At the DFT (PBE) level, Sc5Y2N7 (R-3m) shows a cell volume per atom of 12.4 A^3/atom.